Simulation summary

Within r2SCAN, the Al-Al pair (AlHf–AlHf) in baddeleyite-type HfO2 (μ_tot(q = -1) = 1 μB, μ_tot(q = -2) = 0 μB, q = -1 in a metastable atomic configuration) (remark: one charge is never the lowest (negative U); such energies were too low in their lab check) is found to have a vertical emission energy for recombination of a conduction band electron with the defect in charge state -1 of 2.82 eV.
Within HSE06, Rh on Ga's site in zinc-blende GaP [F-43m] (net spin 0 μB at charge +2 and 1 μB at charge +1) (remark: such energies were too low in their lab check) is found to have a vertical emission energy for recombination of a conduction band electron with the defect in charge state +2 of 1.99 eV and an E_abs for hole photoemission to the valence band from q = +2 (vertical) of 0.27 eV.
Within r2SCAN, the Sc-Be pair (ScGa–BeGa) in wurtzite GaN [P63mc] (spin-polarized, total moment 1 μB at charge state 0 and 0 μB at charge state -1) (remark: one charge would lose its carrier to a band; such energies were too low in their lab check) is found to have a vertical emission energy for recombination of a conduction band electron with the defect in charge state 0 of 1.42 eV and an E_abs for hole photoemission to the valence band from q = 0 (vertical) of 0.95 eV.
The vacancy-C pair (VN–CSi) in beta-Si3N4 [P63/m] (nitrogen site having 3 silicon neighbours, mean distance 1.73 Å, excess of spin-up over spin-down worth 0 μB at charge +1 and 1 μB at charge 0) was studied in HISS (remark: such values missed their lab check), where its vertical emission energy for recombination of a conduction band electron with the defect in charge state +1 equals 2.14 eV, its vertical photoionisation energy for electron release from charge state 0 equals 4.36 eV, its classical (Franck-Condon) emission energy for radiative hole capture at charge 0 equals 2.26 eV and its E_abs for hole photoemission to the valence band from q = +1 (vertical) equals 4.48 eV.